{"compound": "SnSr3S4", "space_group": "R3m", "method": "an optimally tuned hybrid (PBE-based)", "optimally tuned short-range exact-exchange fraction [%]": 30.5, "spread of the WF selected for tuning [Å²]": 4.30}
{"compound": "BaI2", "space_group": "R3m", "method": "an optimally tuned hybrid (PBE-based)", "optimally tuned short-range exact-exchange fraction [%]": 49.2, "spread of the WF selected for tuning [Å²]": 2.60}
{"compound": "KPt3C7N7", "space_group": "C2", "method": "an optimally tuned hybrid (PBE-based)", "optimally tuned short-range exact-exchange fraction [%]": 33.9, "spread of the WF selected for tuning [Å²]": 1.27}
{"compound": "double perovskite AlSr2SbO6", "method": "an optimally tuned hybrid (PBE-based)", "optimally tuned short-range exact-exchange fraction [%]": 28.7, "spread of the WF selected for tuning [Å²]": 1.08}
{"compound": "Rb3Ga4AsBr12", "space_group": "I23", "method": "an optimally tuned hybrid (PBE-based)", "optimally tuned short-range exact-exchange fraction [%]": 44.5, "spread of the WF selected for tuning [Å²]": 1.78}
{"compound": "BiCaK", "space_group": "Pnma", "method": "an optimally tuned hybrid (PBE-based)", "optimally tuned short-range exact-exchange fraction [%]": 36.2, "spread of the WF selected for tuning [Å²]": 4.21}
{"compound": "PbICl", "space_group": "Pnma", "method": "an optimally tuned hybrid (PBE-based)", "optimally tuned short-range exact-exchange fraction [%]": 35.5, "spread of the WF selected for tuning [Å²]": 3.55}
{"compound": "PbSr2Se3", "space_group": "I4/mmm", "method": "an optimally tuned hybrid (PBE-based)", "optimally tuned short-range exact-exchange fraction [%]": 36.4, "spread of the WF selected for tuning [Å²]": 3.57}